| Compound | Symmetry | System | Functional | Remark | Result |
|---|---|---|---|---|---|
| clean (110) face of GaP | - | reaction Mg(C5H5)2(g) → MgC5H5* + C5H5* (dissociative adsorption; MgC5H5 goes to the P atom and C5H5 to the Ga atom) at two bonded surface atoms (bare Ga and bare P), cell cross-section 1.25 nm² parallel to the surface | rev-vdW-DF2//r2SCAN+rVV10 | not checked against measurements | precursor-state adsorption energy before reaction (negative = bound) -1.06 eV; ΔE_rxn from the separated reactants to the product -0.56 eV |
| bare (0001) face of ruthenium | - | RuO4 adsorbed on a full inhibitor layer of pyridine (bound by pyridine → pyridine*; 2.5 per nm²), cell footprint 1.57 nm² | transition-state theory on r2SCAN+rVV10 | not checked against measurements; with estimated vibrations | Arrhenius activation energy of molecular desorption at 250 °C 2.97 eV; log10 of the frequency factor for molecular desorption in s⁻¹ at 250 °C 17.7; log10 of the first-order rate constant for molecular desorption in s⁻¹ at 150 °C -17.6; log10 of the first-order rate constant for molecular desorption in s⁻¹ at 250 °C -10.8; log10 of the first-order rate constant for molecular desorption in s⁻¹ at 350 °C -6.3 |
| H2O adsorbed on Si-terminated CoSi2(111) precovered with 16.1 Si per nm² | - | 1.12 nm² cell | rev-vdW-DF2 | - | oxygen–hydrogen bond length in the adsorbate 0.98 Å |
| amorphous In-Zn mixed oxide with a molar In-to-Zn ratio of 1:1 | - | In atom (neighbours O at 2.15, 2.15, 2.20, 2.21, 2.28 and 2.32 Å; nearest metal Zn at 3.11 Å; 3.64 Å from the defect) at interstitial H (charge 0; as H on metal; nearest metals Zn at 1.7 Å, In at 2.1 Å, Zn at 2.4 Å, Zn at 2.9 Å and In at 3.0 Å) | LAK on r2SCAN geometries | a learned potential made the glass; the structure isn't a minimum in HSE06; this form is never the stable one in HSE06 | s-like net spin within the atom's PAW radius -0.001 electrons; p spin population ρp inside the atom's PAW sphere -0.001 electrons; local d spin magnetization in the PAW sphere 0.000 electrons |
| InGaZnO₄ (amorphous, quench rate = 270 K/ps) | - | O atom (bonded to 3 In and 1 Zn; 2.47 Å from the defect) at an O vacancy (charge +2; the missing O was bonded to 3 In and 1 Ga; nearest metals In at 2.2 Å, In at 2.3 Å, Ga at 2.3 Å, In at 2.7 Å and In at 3.4 Å) | DFT-r2SCAN | such values missed their lab check; a learned potential made the glass; the structure isn't a minimum in HSE06 | ¹⁷O quadrupolar coupling constant C_Q 2.89 MHz; asymmetry parameter η of the electric field gradient tensor 0.18 |
| AlSc | #221 | 0.2 atomic percent excess aluminum | PBEsol + dilute-defect thermodynamics | the same calculation in r2SCAN missed its lab check on diffusion in compounds | effective diffusion activation energy at 300 °C, Al-site vacancy mechanism, E_f + Em 3.58 eV; effective diffusion activation energy at 300 °C, Sc-site vacancy mechanism, E_f + Em 1.87 eV; effective activation energy for diffusion via the Al antisite-vacancy pair at 300 °C (formation + migration) 1.69 eV; effective activation energy for diffusion via the Sc antisite-vacancy pair at 300 °C (formation + migration) 5.24 eV; effective activation energy for divacancy-mediated diffusion at 300 °C (formation + migration) 3.08 eV; Ea = E_f + Em for diffusion by the Al interstitial mechanism at 300 °C, effective value 3.67 eV |
| reaction Mo(PhEt)2* → Mo(cyclo[C(CHCH3)CHCHCHCHCH])(PhEt)* + H* on Mo(110) | - | PhEt: ethylbenzene | harmonic transition-state theory on optB88-vdW//rev-vdW-DF2 | the same calculation in rev-vdW-DF2 missed its lab check on barriers | log10 of the forward rate coefficient in s⁻¹ at 200 °C 9.9; log10 of the forward rate coefficient in s⁻¹ at 300 °C 10.5; log10 of the forward rate coefficient in s⁻¹ at 400 °C 11.0; log10 of the reverse reaction rate per site in s⁻¹ at unit coverages and 300 °C -18.8; log10 of the reactive sticking coefficient at 300 °C 0.0 |
| aqueous half-reaction [MoOF2(OH)2]⁻ + H2O + H⁺ + e⁻ ⇌ [MoF2(OH)3(H2O)]⁻ | - | - | r2SCAN-D4/SMD//B3LYP-D4 with 12 explicit outer waters | the method's mean absolute error on like measurements is 0.30 V | standard half-cell reduction potential versus SHE -0.48 V |
| wurtzite ZnO | - | C_Zn, defect charge +2, C in a relaxed off-site position, scattering by free carriers excluded, 1e20 defects per cm³ | r2SCAN + T-matrix and Boltzmann transport | this method missed its lab check on dopants that give free carriers; the defect's scattering is probably a little low; the longest shear waves are probably too slow; rough, as an atom is too loosely held to be harmonic | average inverse relaxation time for phonon-defect scattering at 0.5 THz (force-constant change ΔK only) 0.48 ns⁻¹; average inverse relaxation time for phonon-defect scattering at 1 THz (force-constant change ΔK only) 19 ns⁻¹ |
| SiC | #186 | interstitial Ni at the Si core of the basal 30° Shockley partial, 4H polytype, Burgers vector 1/3⟨1-100⟩, line along ⟨11-20⟩, glide plane (0001), core structure: glide set, with its core atoms paired along the line, one defect per 12.3 Å of line | DFT-r2SCAN | this method missed its lab check in Si | binding energy to the dislocation (positive = attractive) for a mid-gap Fermi level, charge state +1 at the core and 0 in the bulk 0.83 eV; defect–dislocation binding energy for q = +1, positive for attraction 1.90 eV; defect–dislocation binding energy for q = 0, positive for attraction 1.12 eV |
| an isolated pair of neutral Zn and La atoms | - | lowest electronic state found, head-on collision, by centre-of-mass energy | scalar-relativistic MP2 | not checked against measurements; less sure, as one determinant describes the pair poorly | classical turning point at 1 eV 2.296 Å; classical turning point at 3 eV 2.054 Å |
| gas-phase reaction CH3CH2CH2N(CH3)CH3 → HN(CH3)2 + CH3CHCH2 | - | - | rev-vdW-DF2//PBE0-D3(BJ) | the same calculation in ωB97M-V missed its lab check on main-group barriers | enthalpy of activation at 298 K for a single step 257.6 kJ mol⁻¹ |
| bare (110) face of tungsten | - | reaction [CH3O3S]* + HfCl4 → Cl* + [CH3O3S]HfCl3* at a full inhibitor layer of methanesulfonic acid (bound by MeSO3H → CH3SO3* + ½ H2; 6.1 per nm²), less one molecule per cell,, cell footprint 1.48 nm² | optB88-vdW//r2SCAN+rVV10 | not checked against measurements; an unconfirmed saddle | ETS − E(separated reactants) -0.59 eV; activation barrier from the adsorbed state 0.70 eV |
| isolated system of two neutral zinc atoms | - | lowest-lying state found, measured from the free-atom dissociation limit | scalar-relativistic MP2 | not checked against measurements; less sure, as one determinant describes the pair poorly | interaction potential at an internuclear distance of 0.9 Å 168.0 eV |
| CH4 adsorbed on chlorinated monoclinic HfO2(-111), with 2.3 terminal Cl and 6.9 bridging Cl per nm² | - | coverage 0.76 per nm², intact | RPBE-D3//r2SCAN+rVV10 | not checked against measurements | adsorption energy, negative when adsorption is favourable -0.17 eV |
| α-cristobalite SiO₂(101) with 4.9 NH₂/nm² | - | reaction N-H* + Hf(NEtMe)4 → N-Hf(NEtMe)3* + HNEtMe (first ligand exchange), cell cross-section 1.63 nm² parallel to the surface | rev-vdW-DF2//r2SCAN+rVV10 | not checked against measurements; the surface is metastable, as it has a lower form | precursor-state adsorption energy before reaction (negative = bound) -0.84 eV; ΔE_rxn from the separated reactants to the separated products -0.60 eV; E_rxn at the most stable site found (separated products vs. separated reactants) -0.74 eV; reaction energy from separated reactants to adsorbed products, before desorption -0.68 eV; desorption energy of the gaseous product 0.08 eV |